Calculated properties

Compound  Symmetry  System  Functional  Remark  Result
brownmillerite Sr2In2O5  Ima2  (010) surface  r²SCAN  may be polar  γ_surf 1.63 J/m²
Mg2CdZnSe4  Pmn21  (110)-oriented surface  r²SCAN  -  γ_surf 0.42 J/m²
CsRuS2  C2/c  -  r²SCAN  -  crystallographic density D_x 4.21 g/cm3; energy above the lowest-energy combination of other phases 30 meV atom⁻¹; cohesive energy 4.05 eV per atom
Ba24Sr7PbO32  R3m  -  r²SCAN  -  rigidity modulus 32 GPa; elastic modulus 83 GPa
Mg2Au3  I4/mmm  (211) surface  r²SCAN  -  γ_surf 1.02 J/m²
inverse trirutile Cr2WO6  P42/mnm  (001) surface  the study of adsorption in HSE06 (starting from r²SCAN's structures)  -  ΔE_ads(H2O) at the HSE06 level -1.27 eV; ΔE_ads(NH3) at the HSE06 level -1.28 eV; E_ads(H2O) − E_ads(NH3) (HSE06) 0.01 eV
Sc2GeO5  C2/c  -  DD-r²SCANH with spin-orbit coupling  -  calculated energy band gap 7.53 eV
HfMoN2  Pnma  -  HSE  -  mean atomic volume 10.7 Å³ per atom
NdSe2  P21/c  -  r²SCAN  -  E_f -1.89 eV per atom
Mg2HfIn3  Cmmm  (151)-oriented surface  r²SCAN  -  γ_surf 0.88 J/m²
SnGeTe2  Pm  Na_Sn center  the study of a defect (r²SCAN+rVV10, against HSE06's band edges)  -  defect formation energy at mid-gap under the most favorable growth conditions -0.48 eV; E_form (lowest-energy defect site, midgap E_F, growth conditions favouring the defect) -0.48 eV
chalcopyrite BeSiAs2  I-42d  -  r²SCAN  -  crystallographic density D_x 4.10 g/cm3; energy above the lowest-energy combination of other phases -118 meV atom⁻¹; cohesive energy 3.85 eV per atom
Na2Cu4In3  C2/m  -  r²SCAN  -  magnetic moment per atom 0.00 μB/atom
ZnIn2SnO6  Ibca  gap: HSE06, wavelength: 589, thickness: 500  r²SCAN with independent particles and HSE06's gap  -  polarization anisotropy of the absorption onset 0.05 eV; absorption coefficient at 589 nm 0.00 per μm; photovoltaic efficiency limit for an absorber thickness of 500 nm 1.3 %; ε_∞ (IPA) 3.86
Ho2Rh3In  P-3m1  -  r²SCAN  4f levels left out  calculated energy band gap 0.00 eV
Sr3AlAs3  Cmce  (100) surface  r²SCAN  -  γ_surf 0.49 J/m²
Nb3Ni2  I4/mmm  -  r²SCAN  −1.99 eV on another face  r²SCAN adsorption energy of Cl -2.92 eV
Ba4SnS5  I4  -  r²SCAN+rVV10  -  magnetic moment per atom 0.00 μB/atom
2H-GaAs  -  (10-10)-oriented surface  the study of adsorption in HSE06 (starting from r²SCAN's structures)  -  ΔE_H* (HSE06) 0.62 eV
DyIr2Si2  P4/nmm  -  r²SCAN  -  rigidity modulus 71 GPa; elastic modulus 190 GPa
Ra3Ru2O7  I4/mmm  -  r²SCAN  -  mean atomic volume 15.2 Å³ per atom
BaTaSe3  P63/mmc  -  r²SCAN+rVV10  -  elongation ratio of the Wulff shape 1.82; flatness of the Wulff construction 1; ⟨γ⟩_Wulff 0.46 J/m²; formation energy of a 5 nm nanoparticle -1.433 eV per atom; degree of sphericity of the equilibrium crystal habit 0.89
ZnBeO2  Pna21  -  r²SCAN  -  magnetic moment per atom 0.00 μB/atom
Nb3Te4  P63/m  (10-10)-oriented surface  r²SCAN+rVV10  -  γ_surf 0.66 J/m²
ScPt2Al  Fm-3m  -  r²SCAN, harmonic  -  lowest zone-centre optical mode frequency calculated with r2SCAN (negative if imaginary) 61 cm-1; frequency of the top phonon branch at Γ at the r2SCAN level, ignoring LO-TO splitting 281 cm-1; r2SCAN frequency of the softest cell-doubling mode (imaginary shown as negative) -39 cm-1; frequency of the most unstable phonon mode from r2SCAN (negative, or 0 if all modes are stable) -43 cm-1; highest r2SCAN phonon frequency 326 cm-1
GdNi4In  F-43m  -  r²SCAN  -  crystallographic density D_x 9.77 g/cm3; energy above the lowest-energy combination of other phases -10 meV atom⁻¹; cohesive energy 4.51 eV per atom; total density of states (TDOS) at E_F 0.65 per eV per atom
Ni2Te4I  C2  -  r²SCAN+rVV10  -  E_f -0.17 eV per atom
BaTi6O13  P-1  La on Ba's site  the study of a defect in HSE06 (with r²SCAN's lattice and size correction)  -  HSE06 donor ionization energy 0.67 eV; HSE06 energy separation between the deepest defect level and the nearest band edge 0.67 eV
Ca4HfTiO8  Pnnm  -  HSE  -  calculated energy band gap 4.67 eV
SrAg2SnSe4  I222  -  HSE06+D3  -  calculated energy band gap 0.50 eV
AgCdAlTe3  C2221  -  r²SCAN  -  crystallographic density D_x 5.43 g/cm3; energy above the lowest-energy combination of other phases 4 meV atom⁻¹; cohesive energy 2.87 eV per atom
Ho2NiSi3  Fmmm  -  r²SCAN  -  crystallographic density D_x 7.24 g/cm3; energy above the lowest-energy combination of other phases -20 meV atom⁻¹; total density of states (TDOS) at E_F 0.41 per eV per atom